Relaxed structures from a DFT study of a regular Al-O bond near the interface of Al2O3 on 4H-SiC(0001)

They can include metastable forms and reference structures, such as a clean host or a free molecule. Learned potentials proposed many of the starting structures, and made any amorphous part.

A reaction's end (Al50C75FH5O81Si75), relaxed in r2SCAN:
287
Lattice="11.0974 0 0 -0.4268 11.0892 0 0.2194 0.2714 24.2736" pbc="T T T"
C 8.169 0.791 0.116
C 10.314 3.073 0.218
C 7.303 3.741 0.213
C 4.272 4.435 0.177
C 6.478 6.65 0.22
C 0.426 8.204 0.199
C 5.579 9.623 0.177
C 0.047 0.086 0.293
C 5.163 1.512 0.317
C 3.423 7.509 0.281
C 8.665 8.906 0.261
C 2.581 10.47 0.282
C 2.205 2.33 0.383
C 1.281 5.225 0.36
C 9.449 5.974 0.424
Si 6.476 0.261 0.798
Si 8.595 2.514 0.789
Si 5.597 3.266 0.841
Si 4.732 6.186 0.763
Si 6.881 8.395 0.791
Si 0.446 1.835 0.883
Si 7.721 5.444 0.902
Si 1.691 7.01 0.854
Si 3.914 9.204 0.9
Si 0.863 9.891 0.878
Si 8.989 10.677 0.853
Si 3.48 1.065 0.985
Si 2.626 4.051 1
Si 10.693 4.734 1.043
Si 9.905 7.694 0.983
C 6.457 0.297 2.726
C 8.587 2.52 2.728
C 4.724 6.224 2.707
C 6.893 8.437 2.716
C 3.459 1.056 2.831
C 0.477 1.803 2.782
C 5.589 3.268 2.753
C 2.603 4.024 2.849
C 7.72 5.469 2.792
C 1.736 6.964 2.771
C 9.869 7.704 2.842
C 3.878 9.204 2.778
C 0.9 9.923 2.777
C 9.009 10.666 2.757
C 10.705 4.739 2.88
Si 1.74 0.557 3.42
Si 9.854 1.302 3.397
Si 6.88 2.028 3.368
Si 3.898 2.789 3.436
Si 8.984 4.234 3.434
Si 6.005 4.996 3.389
Si 3.033 5.76 3.413
Si 8.147 7.203 3.407
Si 5.172 7.947 3.358
Si 2.173 8.689 3.409
Si 10.285 9.439 3.418
Si 7.302 10.162 3.377
Si 4.332 10.909 3.414
Si 0.895 3.511 3.462
Si 0.047 6.476 3.46
C 1.741 0.559 5.314
C 9.853 1.306 5.303
C 6.869 2.035 5.285
C 3.884 2.782 5.322
C 0.895 3.513 5.343
C 8.992 4.249 5.328
C 6.005 5 5.292
C 3.029 5.746 5.309
C 0.043 6.471 5.343
C 8.141 7.214 5.304
C 5.162 7.951 5.272
C 2.174 8.688 5.308
C 10.282 9.44 5.31
C 7.295 10.166 5.282
C 4.314 10.91 5.303
Si 6.447 0.309 5.92
Si 3.454 1.05 5.928
Si 0.46 1.788 5.948
Si 8.567 2.529 5.942
Si 5.595 3.275 5.924
Si 2.604 4.019 5.943
Si 7.711 5.492 5.93
Si 4.735 6.235 5.927
Si 1.751 6.965 5.95
Si 9.849 7.711 5.932
Si 6.861 8.448 5.921
Si 3.886 9.182 5.924
Si 0.893 9.92 5.933
Si 8.996 10.668 5.925
Si 10.704 4.743 5.956
C 6.436 0.312 7.81
C 3.451 1.05 7.809
C 0.461 1.788 7.842
C 8.56 2.537 7.846
C 5.59 3.282 7.811
C 2.598 4.018 7.832
C 7.715 5.501 7.817
C 4.731 6.236 7.82
C 1.748 6.956 7.841
C 9.848 7.712 7.813
C 6.853 8.453 7.813
C 3.879 9.185 7.823
C 0.894 9.911 7.817
C 8.992 10.672 7.814
C 10.701 4.743 7.851
Si 5.161 1.553 8.431
Si 2.183 2.287 8.445
Si 8.56 8.944 8.441
Si 10.711 11.137 8.446
Si 8.129 0.805 8.458
Si 10.27 3.015 8.477
Si 7.28 3.794 8.472
Si 4.311 4.51 8.452
Si 1.311 5.234 8.478
Si 9.418 5.994 8.454
Si 6.437 6.729 8.46
Si 3.453 7.465 8.466
Si 0.461 8.184 8.452
Si 5.581 9.683 8.472
Si 2.595 10.417 8.454
C 5.156 1.562 10.3
C 2.195 2.291 10.335
C 4.3 4.509 10.348
C 9.426 6.004 10.34
C 6.434 6.738 10.343
C 0.467 8.16 10.34
C 8.556 8.95 10.315
C 10.719 11.116 10.329
C 8.113 0.809 10.363
C 10.26 3.003 10.414
C 7.271 3.822 10.381
C 1.295 5.212 10.415
C 3.442 7.464 10.369
C 5.57 9.689 10.39
C 2.59 10.42 10.356
Si 3.467 1.059 10.939
Si 0.502 1.745 10.927
Si 8.504 2.542 10.929
Si 10.65 4.749 10.944
Si 9.84 7.74 10.946
Si 8.99 10.662 10.923
Si 6.395 0.332 10.989
Si 5.566 3.275 10.976
Si 2.612 4 10.967
Si 7.726 5.568 11.05
Si 4.742 6.236 10.959
Si 1.748 6.939 10.989
Si 6.856 8.453 11.009
Si 3.865 9.189 10.989
Si 0.896 9.869 10.967
H 0.681 1.644 12.372
H 4.708 6.204 12.455
O 9.067 10.678 12.543
O 6.205 0.465 12.641
O 3.572 1.104 12.603
O 8.296 2.586 12.576
O 5.495 3.149 12.631
O 2.728 4.001 12.638
O 9.777 7.838 12.601
O 6.907 8.364 12.608
O 3.758 9.293 12.647
O 0.907 9.597 12.601
O 10.421 4.736 12.668
O 7.896 5.792 12.658
O 1.857 6.871 12.653
H 10.495 5.626 13.072
Al 8.079 7.441 13.551
Al 4.251 10.91 13.551
Al 6.77 2.229 13.656
Al 3.721 2.739 13.681
Al 2.097 8.505 13.701
Al 9.243 3.678 13.835
Al 10.337 9.25 13.763
Al 9.636 0.757 13.856
O 10.413 2.326 13.858
Al 2.663 5.453 13.927
O 10.607 10.95 14.424
O 8.001 0.983 14.59
O 5.001 1.735 14.608
O 8.752 8.875 14.608
O 2.759 10.25 14.636
O 2.088 1.881 14.703
O 7.618 3.73 14.657
O 3.954 4.326 14.743
O 3 7.11 14.734
O 0.619 8.654 14.831
O 1.352 4.66 14.873
F 10.309 6.54 14.875
Al 1.181 11.207 14.944
Al 0.599 2.932 14.985
O 5.244 10.358 15.117
O 7.542 6.802 15.189
O 10.128 4.141 15.391
Al 7.514 5.138 15.782
Al 6.724 11.136 15.774
Al 0.162 5.54 15.893
Al 3.905 9.589 16.073
Al 8.2 8.359 16.214
Al 4.781 1.355 16.308
Al 4.371 4.361 16.443
O 11.067 2.212 16.529
Al 2.948 7.154 16.506
O 0.703 10.758 16.643
Al 0.474 8.546 16.65
O 6.459 1.4 16.847
O 6.158 4.376 16.79
O 1.14 6.799 16.806
O 4.607 7.988 16.847
O 2.388 8.876 16.845
O 7.435 10.002 16.893
O 4.069 2.743 17.149
O 8.753 5.181 17.105
O 9.768 8.418 17.13
O 3.597 11.068 17.066
Al 9.971 3.595 17.173
O 3.299 5.522 17.284
O 0.251 4.68 17.588
Al 0.313 0.999 17.724
Al 6.906 2.923 17.713
O 7.333 7.462 17.696
Al 2.004 10.448 17.856
O 8.629 2.674 17.974
Al 5.692 7.803 18.232
Al 1.762 5.29 18.299
Al 8.71 6.484 18.295
O 1.984 1.078 18.428
O 9.671 11.097 18.515
Al 3.315 2.181 18.64
O 0.626 9.065 18.598
Al 7.2 10.32 18.674
Al 9.926 9.112 18.942
O 5.605 9.51 18.893
O 10.811 2.324 19.097
O 2.366 3.619 19.162
Al 9.23 1.453 19.325
O 6.22 3.468 19.352
O 9.86 7.25 19.395
O 2.748 9.978 19.36
O 7.458 0.854 19.468
O 4.663 1.212 19.485
O 5.417 6.471 19.518
O 8.209 9.269 19.617
O 8.202 5.49 19.699
O 1.677 6.46 19.674
Al 4.351 10.488 19.662
Al 1.809 8.409 19.827
Al 6.541 5.135 19.926
Al 1.03 2.848 20.065
Al 5.927 2.09 20.479
O 3.405 8.109 20.61
Al 9.459 6.288 20.884
O 10.229 9.719 20.972
O 1.547 1.39 21.054
O 0.641 4.175 21.148
Al 4.455 6.876 21.053
O 9.631 1.194 21.18
Al 1.502 5.806 21.396
Al 8.536 9.183 21.399
O 4.532 10.333 21.432
Al 11.17 0.299 21.48
O 1.389 9.081 21.51
O 4.428 2.582 21.6
O 3.428 5.47 21.593
O 11.029 6.844 21.733
O 8.302 7.386 21.688
O 7.206 2.339 21.797
O 6.482 5.155 21.761
O 5.746 7.881 21.858
O 7.283 10.37 21.949
O 9.249 4.689 22.012
Al 3.047 9.328 22.023
Al 2.995 1.446 22.13
Al 8.282 0.948 22.362
Al 7.668 3.96 22.52
Al -0.001 8.537 22.506
Al 5.77 9.603 22.481
Al 3.929 4.077 22.619
Al 6.91 6.791 22.563
Al 10.842 4.191 22.717
O 2.766 10.963 23.033
O 0.377 0.363 23.143
O 3.533 8.053 23.13
O 9.356 9.14 23.121
O 2.614 2.819 23.184
O 1.234 5.234 23.201
H 5.356 1.776 23.496
H 9.721 6.293 23.609

A reaction's end (Al50C75FH5O81Si75), relaxed in r2SCAN:
287
Lattice="11.0974 0 0 -0.4268 11.0892 0 0.2194 0.2714 24.2736" pbc="T T T"
C 8.171 0.794 0.115
C 10.316 3.075 0.214
C 7.305 3.743 0.212
C 4.274 4.438 0.175
C 6.481 6.653 0.218
C 0.428 8.207 0.196
C 5.581 9.626 0.175
C 0.049 0.088 0.292
C 5.165 1.514 0.314
C 3.425 7.512 0.278
C 8.667 8.909 0.259
C 2.583 10.473 0.281
C 2.207 2.333 0.381
C 1.283 5.229 0.358
C 9.451 5.976 0.421
Si 6.478 0.263 0.797
Si 8.597 2.516 0.787
Si 5.598 3.268 0.839
Si 4.734 6.189 0.76
Si 6.883 8.398 0.789
Si 0.448 1.838 0.88
Si 7.723 5.447 0.899
Si 1.693 7.013 0.851
Si 3.916 9.206 0.897
Si 0.865 9.893 0.877
Si 8.99 10.679 0.851
Si 3.482 1.068 0.983
Si 2.628 4.054 0.998
Si 10.695 4.736 1.04
Si 9.907 7.697 0.979
C 6.458 0.297 2.724
C 8.588 2.52 2.726
C 4.726 6.225 2.705
C 6.894 8.437 2.714
C 3.461 1.057 2.829
C 0.478 1.803 2.779
C 5.59 3.268 2.75
C 2.605 4.025 2.846
C 7.721 5.469 2.789
C 1.737 6.964 2.767
C 9.87 7.704 2.839
C 3.88 9.204 2.776
C 0.902 9.924 2.774
C 9.01 10.666 2.755
C 10.706 4.739 2.877
Si 1.742 0.557 3.416
Si 9.855 1.302 3.395
Si 6.881 2.028 3.366
Si 3.9 2.79 3.434
Si 8.985 4.233 3.432
Si 6.005 4.996 3.386
Si 3.034 5.76 3.41
Si 8.148 7.203 3.404
Si 5.174 7.947 3.357
Si 2.174 8.689 3.405
Si 10.286 9.439 3.414
Si 7.304 10.162 3.375
Si 4.333 10.91 3.411
Si 0.897 3.511 3.459
Si 0.048 6.476 3.457
C 1.743 0.558 5.308
C 9.853 1.303 5.302
C 6.869 2.034 5.282
C 3.885 2.781 5.32
C 0.896 3.51 5.338
C 8.992 4.246 5.324
C 6.004 4.999 5.288
C 3.03 5.744 5.305
C 0.043 6.47 5.339
C 8.142 7.212 5.302
C 5.164 7.95 5.272
C 2.175 8.685 5.304
C 10.283 9.438 5.307
C 7.296 10.165 5.28
C 4.315 10.909 5.301
Si 6.448 0.309 5.918
Si 3.455 1.049 5.925
Si 0.463 1.786 5.943
Si 8.566 2.525 5.941
Si 5.596 3.274 5.923
Si 2.604 4.018 5.942
Si 7.71 5.487 5.926
Si 4.734 6.232 5.923
Si 1.752 6.961 5.946
Si 9.85 7.708 5.928
Si 6.864 8.447 5.918
Si 3.886 9.18 5.92
Si 0.895 9.919 5.926
Si 8.996 10.665 5.922
Si 10.705 4.739 5.951
C 6.437 0.31 7.808
C 3.452 1.049 7.807
C 0.463 1.783 7.832
C 8.559 2.53 7.843
C 5.591 3.28 7.811
C 2.596 4.017 7.831
C 10.701 4.735 7.84
C 7.711 5.496 7.811
C 4.729 6.233 7.815
C 1.748 6.948 7.835
C 9.849 7.705 7.812
C 6.856 8.452 7.814
C 3.877 9.183 7.818
C 0.895 9.909 7.81
C 8.992 10.664 7.815
Si 5.162 1.552 8.43
Si 2.182 2.286 8.443
Si 9.417 5.975 8.442
Si 0.47 8.181 8.435
Si 8.564 8.937 8.44
Si 2.595 10.416 8.45
Si 10.712 11.135 8.438
Si 8.13 0.798 8.459
Si 10.272 3.009 8.473
Si 7.283 3.789 8.473
Si 4.309 4.506 8.451
Si 1.304 5.227 8.489
Si 6.434 6.726 8.452
Si 3.452 7.461 8.461
Si 5.577 9.682 8.464
C 5.158 1.562 10.298
C 2.194 2.291 10.334
C 4.3 4.506 10.348
C 9.419 5.981 10.32
C 6.424 6.741 10.332
C 0.475 8.159 10.325
C 8.565 8.933 10.342
C 10.717 11.112 10.319
C 8.118 0.79 10.369
C 10.261 2.989 10.381
C 7.278 3.819 10.389
C 1.282 5.207 10.421
C 3.438 7.463 10.365
C 5.562 9.689 10.377
C 2.585 10.421 10.354
Si 9.857 7.694 10.845
Si 3.466 1.064 10.938
Si 0.494 1.749 10.914
Si 8.522 2.531 10.924
Si 9.003 10.654 10.932
Si 6.392 0.329 10.989
Si 5.572 3.274 10.976
Si 2.604 4.005 10.969
Si 10.63 4.723 11.034
Si 7.718 5.58 11.04
Si 4.735 6.234 10.951
Si 1.747 6.927 10.985
Si 6.837 8.455 10.994
Si 3.857 9.189 10.986
Si 0.889 9.875 10.959
H 0.658 1.636 12.361
H 4.705 6.21 12.448
O 6.201 0.45 12.635
O 3.573 1.118 12.601
O 8.339 2.527 12.571
O 5.516 3.154 12.632
O 2.734 4.014 12.639
O 10.353 4.74 12.633
O 7.821 5.875 12.643
O 9.871 7.734 12.599
O 6.854 8.422 12.6
O 3.738 9.302 12.643
O 0.863 9.62 12.597
O 9.124 10.638 12.567
O 1.844 6.904 12.65
H 10.3 6.938 12.996
Al 4.25 10.931 13.547
Al 7.876 7.433 13.605
Al 6.818 2.272 13.657
Al 3.729 2.755 13.683
Al 2.094 8.536 13.697
Al 9.627 0.828 13.831
Al 9.342 3.776 13.769
Al 10.319 9.355 13.793
O 10.444 2.361 13.874
Al 2.657 5.472 13.924
O 10.579 11.009 14.473
O 7.997 0.994 14.587
O 5.004 1.745 14.608
O 7.671 3.773 14.598
O 8.729 8.822 14.567
O 2.745 10.273 14.629
O 2.102 1.911 14.71
O 3.966 4.348 14.737
O 2.996 7.137 14.729
O 0.595 8.685 14.819
O 1.373 4.691 14.898
Al 0.613 2.971 14.996
F 10.255 6.607 14.972
Al 1.178 11.252 14.959
O 5.24 10.359 15.108
O 7.439 6.805 15.225
O 10.152 4.17 15.405
Al 7.514 5.123 15.772
Al 6.714 11.149 15.765
Al 0.161 5.567 15.893
Al 3.9 9.604 16.068
Al 8.202 8.376 16.226
Al 4.777 1.374 16.306
Al 4.372 4.371 16.438
O 11.093 2.241 16.544
Al 2.95 7.168 16.503
Al 0.477 8.564 16.647
O 0.709 10.779 16.65
O 6.457 1.404 16.847
O 6.164 4.352 16.77
O 1.146 6.822 16.806
O 2.386 8.894 16.834
O 4.606 8.004 16.85
O 7.437 10.015 16.877
O 4.064 2.757 17.149
O 8.735 5.19 17.101
O 9.772 8.468 17.119
O 3.597 11.082 17.061
Al 9.98 3.616 17.167
O 3.304 5.536 17.282
O 0.241 4.714 17.609
Al 0.319 1.018 17.732
Al 6.913 2.92 17.719
O 7.344 7.486 17.708
Al 2.009 10.462 17.858
O 8.64 2.686 17.97
Al 5.695 7.817 18.233
Al 1.764 5.306 18.3
Al 8.702 6.48 18.299
O 1.99 1.089 18.44
O 9.672 11.112 18.513
Al 3.319 2.195 18.642
O 0.631 9.078 18.598
Al 7.208 10.336 18.666
Al 9.929 9.128 18.936
O 5.613 9.526 18.889
O 10.817 2.33 19.108
O 2.371 3.633 19.164
Al 9.235 1.467 19.325
O 6.222 3.477 19.351
O 9.857 7.26 19.382
O 2.758 9.985 19.355
O 7.461 0.871 19.46
O 4.667 1.223 19.483
O 5.423 6.481 19.517
O 8.214 9.288 19.614
O 8.205 5.491 19.702
O 1.683 6.474 19.676
Al 4.358 10.498 19.66
Al 1.815 8.419 19.825
Al 6.542 5.142 19.928
Al 1.037 2.86 20.067
Al 5.928 2.101 20.479
O 3.413 8.12 20.607
Al 9.464 6.299 20.879
O 10.233 9.728 20.971
O 1.549 1.401 21.058
O 0.643 4.188 21.147
Al 4.458 6.885 21.053
O 9.632 1.202 21.182
Al 1.504 5.817 21.395
Al 8.538 9.193 21.395
O 4.536 10.343 21.431
Al 11.172 0.31 21.478
O 1.394 9.088 21.508
O 4.43 2.59 21.599
O 3.431 5.478 21.592
O 11.03 6.855 21.727
O 8.303 7.395 21.68
O 7.208 2.347 21.796
O 6.483 5.163 21.761
O 5.75 7.889 21.858
O 7.285 10.378 21.946
O 9.251 4.699 22.011
Al 3.051 9.335 22.022
Al 2.999 1.452 22.13
Al 8.284 0.956 22.363
Al 7.671 3.968 22.519
Al 0.001 8.549 22.502
Al 5.774 9.611 22.479
Al 3.93 4.084 22.618
Al 6.915 6.799 22.561
Al 10.843 4.199 22.715
O 2.769 10.968 23.032
O 0.378 0.357 23.141
O 3.535 8.057 23.127
O 9.356 9.143 23.118
O 2.616 2.825 23.182
O 1.234 5.243 23.199
H 5.358 1.777 23.494
H 9.723 6.296 23.606

A reaction's end (Al50C75FH5O81Si75), relaxed in HSE06:
287
Lattice="11.0974 0 0 -0.4268 11.0892 0 0.2194 0.2714 24.2736" pbc="T T T"
C 8.165 0.797 0.12
C 10.312 3.082 0.225
C 7.3 3.746 0.221
C 4.269 4.441 0.19
C 6.477 6.656 0.229
C 0.423 8.211 0.204
C 5.578 9.628 0.187
C 0.044 0.093 0.294
C 5.16 1.519 0.328
C 3.421 7.519 0.285
C 8.665 8.911 0.258
C 2.579 10.48 0.275
C 2.203 2.338 0.386
C 1.277 5.231 0.355
C 9.447 5.979 0.431
Si 6.474 0.266 0.807
Si 8.594 2.519 0.796
Si 4.729 6.195 0.774
Si 6.883 8.402 0.8
Si 0.445 1.842 0.89
Si 5.594 3.272 0.853
Si 7.72 5.449 0.911
Si 1.689 7.015 0.859
Si 3.91 9.213 0.908
Si 0.862 9.9 0.884
Si 8.987 10.682 0.858
Si 3.476 1.071 0.996
Si 2.62 4.058 1.01
Si 9.903 7.702 0.989
Si 10.693 4.74 1.051
C 6.455 0.302 2.731
C 8.585 2.525 2.732
C 4.723 6.229 2.713
C 6.891 8.442 2.721
C 3.457 1.061 2.84
C 0.475 1.808 2.787
C 5.588 3.273 2.76
C 7.718 5.474 2.798
C 1.734 6.969 2.774
C 9.868 7.709 2.848
C 3.877 9.21 2.785
C 0.9 9.929 2.781
C 9.007 10.671 2.761
C 2.601 4.03 2.857
C 10.704 4.744 2.887
Si 1.738 0.562 3.425
Si 9.853 1.307 3.4
Si 6.879 2.033 3.372
Si 3.896 2.794 3.441
Si 8.983 4.238 3.438
Si 6.003 5.001 3.394
Si 3.032 5.766 3.417
Si 8.145 7.208 3.411
Si 5.171 7.953 3.362
Si 2.172 8.694 3.412
Si 10.284 9.444 3.42
Si 7.301 10.167 3.381
Si 4.331 10.915 3.419
Si 0.894 3.515 3.467
Si 0.046 6.481 3.464
C 1.739 0.563 5.316
C 9.851 1.31 5.304
C 6.868 2.04 5.286
C 3.883 2.786 5.324
C 0.894 3.516 5.346
C 8.991 4.253 5.329
C 6.003 5.005 5.293
C 3.028 5.75 5.311
C 0.042 6.476 5.345
C 8.14 7.218 5.305
C 5.161 7.956 5.273
C 2.173 8.692 5.309
C 10.281 9.445 5.31
C 7.294 10.171 5.283
C 4.313 10.914 5.306
Si 6.446 0.314 5.919
Si 3.453 1.054 5.927
Si 0.459 1.792 5.948
Si 8.565 2.532 5.942
Si 5.594 3.28 5.923
Si 2.603 4.024 5.943
Si 7.71 5.495 5.929
Si 4.734 6.239 5.927
Si 9.849 7.716 5.93
Si 6.86 8.452 5.919
Si 3.885 9.186 5.924
Si 0.892 9.924 5.932
Si 8.995 10.673 5.923
Si 10.703 4.747 5.955
Si 1.75 6.97 5.95
C 6.435 0.315 7.807
C 3.45 1.054 7.807
C 0.46 1.792 7.84
C 8.558 2.54 7.843
C 5.59 3.285 7.808
C 2.597 4.022 7.831
C 10.7 4.746 7.848
C 7.714 5.504 7.814
C 4.73 6.239 7.817
C 1.747 6.958 7.839
C 9.847 7.715 7.81
C 6.852 8.457 7.809
C 3.878 9.189 7.82
C 0.893 9.913 7.814
C 8.991 10.676 7.811
Si 5.161 1.556 8.425
Si 2.182 2.291 8.441
Si 4.311 4.512 8.448
Si 9.417 5.997 8.448
Si 0.46 8.187 8.448
Si 8.56 8.947 8.435
Si 10.711 11.139 8.441
Si 8.127 0.808 8.453
Si 10.268 3.018 8.471
Si 7.28 3.798 8.468
Si 1.31 5.237 8.476
Si 6.436 6.733 8.454
Si 3.452 7.469 8.462
Si 5.58 9.686 8.468
Si 2.594 10.42 8.45
C 5.155 1.565 10.293
C 2.194 2.295 10.33
C 4.301 4.511 10.342
C 9.425 6.007 10.332
C 6.433 6.741 10.332
C 0.467 8.161 10.334
C 8.555 8.952 10.307
C 10.719 11.117 10.322
C 8.112 0.81 10.356
C 10.257 3.005 10.4
C 7.271 3.826 10.376
C 1.294 5.214 10.412
C 3.442 7.468 10.361
C 5.57 9.691 10.384
C 2.588 10.423 10.35
Si 3.467 1.062 10.931
Si 0.498 1.748 10.912
Si 8.504 2.543 10.919
Si 10.646 4.748 10.934
Si 4.742 6.24 10.946
Si 9.839 7.743 10.937
Si 8.991 10.664 10.913
Si 6.393 0.335 10.981
Si 5.568 3.276 10.968
Si 2.614 4.003 10.961
Si 7.725 5.574 11.039
Si 1.749 6.942 10.983
Si 6.858 8.454 11
Si 3.864 9.194 10.982
Si 0.896 9.868 10.96
H 0.661 1.659 12.359
H 4.713 6.209 12.44
O 9.071 10.68 12.53
O 6.202 0.468 12.631
O 3.574 1.109 12.594
O 8.304 2.578 12.566
O 5.5 3.144 12.623
O 2.739 4.003 12.63
O 7.893 5.803 12.641
O 1.866 6.874 12.643
O 9.775 7.841 12.589
O 6.909 8.363 12.595
O 3.756 9.3 12.637
O 0.906 9.591 12.592
O 10.409 4.724 12.655
H 10.484 5.608 13.064
Al 8.078 7.438 13.539
Al 4.247 10.916 13.544
Al 6.776 2.219 13.64
Al 3.729 2.737 13.67
Al 2.099 8.501 13.69
Al 9.637 0.747 13.847
Al 9.25 3.66 13.832
Al 10.34 9.241 13.755
O 10.416 2.313 13.865
Al 2.664 5.441 13.927
O 10.604 10.938 14.419
O 7.999 0.974 14.579
O 4.999 1.73 14.599
O 7.627 3.727 14.643
O 8.757 8.862 14.599
O 2.76 10.246 14.629
O 2.082 1.865 14.699
O 3.954 4.315 14.741
O 3 7.098 14.726
O 0.625 8.655 14.824
O 1.356 4.642 14.868
F 10.334 6.526 14.869
Al 1.177 11.193 14.941
Al 0.602 2.917 14.99
O 5.236 10.368 15.119
O 7.556 6.791 15.183
O 10.132 4.129 15.392
Al 7.528 5.126 15.778
Al 6.724 11.134 15.768
Al 0.172 5.525 15.89
Al 3.898 9.589 16.068
Al 8.209 8.348 16.205
Al 4.785 1.342 16.297
Al 4.378 4.346 16.439
O 11.075 2.208 16.538
Al 2.952 7.146 16.497
Al 0.481 8.536 16.642
O 0.707 10.753 16.643
O 6.461 1.396 16.839
O 6.167 4.358 16.784
O 1.148 6.789 16.802
O 4.602 7.99 16.846
O 2.386 8.869 16.833
O 7.438 9.996 16.881
O 4.074 2.729 17.149
O 8.761 5.181 17.105
O 9.774 8.409 17.126
O 3.595 11.064 17.066
Al 9.978 3.59 17.173
O 3.305 5.512 17.276
O 0.26 4.674 17.582
Al 0.321 0.992 17.73
Al 6.912 2.908 17.721
O 7.335 7.463 17.689
Al 2.005 10.434 17.855
O 8.637 2.675 17.974
Al 5.695 7.806 18.226
Al 1.768 5.283 18.294
Al 8.711 6.486 18.292
O 1.987 1.059 18.44
O 9.686 11.087 18.516
Al 3.313 2.166 18.634
O 0.632 9.057 18.6
Al 7.212 10.312 18.664
Al 9.93 9.107 18.932
O 5.613 9.507 18.894
O 10.815 2.312 19.106
O 2.365 3.604 19.16
Al 9.235 1.438 19.32
O 2.765 9.953 19.348
O 7.481 0.842 19.441
O 6.221 3.472 19.358
O 9.859 7.251 19.393
O 4.663 1.213 19.501
O 5.42 6.475 19.518
O 8.222 9.272 19.618
O 8.203 5.499 19.699
O 1.682 6.449 19.673
Al 4.359 10.483 19.666
Al 1.812 8.405 19.834
Al 6.546 5.142 19.929
Al 1.03 2.845 20.073
Al 5.891 2.122 20.502
O 3.395 8.095 20.63
Al 9.455 6.298 20.885
O 10.232 9.718 20.998
O 1.54 1.393 21.072
Al 4.459 6.871 21.054
O 9.623 1.187 21.186
O 0.645 4.172 21.162
Al 1.501 5.805 21.395
Al 8.534 9.188 21.403
O 4.525 10.322 21.437
Al 11.16 0.302 21.497
O 1.391 9.082 21.515
O 4.41 2.589 21.616
O 3.427 5.471 21.603
O 11.029 6.844 21.732
O 8.299 7.392 21.69
O 7.193 2.341 21.797
O 6.485 5.158 21.762
O 5.743 7.873 21.865
O 9.246 4.696 22.014
Al 3.046 9.321 22.032
O 7.273 10.366 21.952
Al 2.981 1.448 22.151
Al 8.27 0.947 22.362
Al 7.668 3.963 22.526
Al -0.007 8.546 22.506
Al 5.761 9.595 22.491
Al 3.918 4.083 22.637
Al 6.913 6.792 22.57
Al 10.838 4.211 22.726
O 9.342 9.136 23.137
O 2.769 10.966 23.051
O 0.374 0.359 23.156
O 2.614 2.819 23.209
O 1.232 5.245 23.213
O 3.549 8.075 23.154
H 5.352 1.786 23.508
H 9.718 6.297 23.616
